Calculated properties

## NbSi5C3Ge3 in P3m1, trigonal, +3.6% (0001) biaxial strain, out-of-plane dimension fixed
GFN1-xTB (tight binding) results
DOS near E_F (about ±0.4 eV): 0.533 states/eV per atom
ΔE vs. the undeformed cell: 26.15 meV per atom
mean in-plane stress σ_∥ (positive = tensile): 6.457 GPa

## ScNiBi in F-43m, cubic, in the unit cell of ScNiSb
PBEsol results
lowest ω_opt(Γ) (< 0 if imaginary): 202.0 1/cm

## Cd2AsCl in P3m1, trigonal, +2.4% (0001) biaxial strain, out-of-plane dimension fixed
PBE results
remark: doubtful
ΔE vs. the undeformed cell: 8.454 meV per atom

## Ga4N2PAs in Pm, monoclinic
PBEsol+D3(BJ) results
DOS near E_F (about ±0.2 eV): 0.107 states/eV per atom

## Mg2PtGa in F-43m, cubic, in the unit cell of Li2PtGa
PBE results
DOS near E_F (about ±0.2 eV): 0.240 states/eV per atom
average electron speed at the Fermi level: 10.35 10⁵ m/s
Drude plasma energy ħω_p averaged over directions: 7.063 eV
orientationally averaged ρλ figure of merit: 10.69 10⁻¹⁶ Ω m²

## MgZnO2 in Cmmm, orthorhombic
PBE results
lattice constant a: 7.869 Å
b lattice parameter: 7.893 Å
c: 3.301 Å
crystallographic density D_x: 3.942 g/cm3
average nearest-neighbour interatomic distance: 1.970 Å

## antiperovskite Ca3SnO, sheared by +6.75% between the [001] and [110] axes
PBEsol results
remark: without LO-TO splitting
top zone-centre optical mode: 303 1/cm

## CuCo4AlSe8 in F-43m, cubic, -0.5% [111] uniaxial strain
PBE results
V/N: 18.6 Å³/atom

## CsRbPtCl6 in F-43m, at 3 GPa
HSE06@PBE results
computed min. direct gap: 3.043 eV

## HfZrTaO6 in P-3m1, trigonal, 33% unlike-species pairs, P-3m1 ordering
PBE results
V/N: 10.8 Å³/atom

## wurtzite CdS in P63mc
HSE06@PBE results
computed min. direct gap: 1.975 eV
experiment: band gap 2.42 eV (hexagonal)

## MgGaInO4 in Imma
LDA results
harmonic average of the effective mass of holes over crystal directions: 1.349 m_e